Simulation summary

r2SCAN ΔSCF predicts that an O atom (neighbours Ga at 1.82 Å (which has 4 O), Ga at 1.84 Å (4 O), Zn at 2.01 Å (4 O); 2.84 Å from the defect) at an O vacancy holding one H (charge +1; as H on metal; the missing O was bonded to 2 Ga and 1 Zn; nearest metals Ga at 1.8 Å, Zn at 2.0 Å, Ga at 2.8 Å, Ga at 3.5 Å and Ga at 3.6 Å) in amorphous Ga-Zn mixed oxide with a molar Ga-to-Zn ratio of 1:1 (remark: not checked against measurements; a learned potential made the glass; without the cell's charged background, about 0.2 eV higher per unit of positive charge) has an oxygen 1s core-level binding energy minus its mean value in the film without defects of 0.29 eV.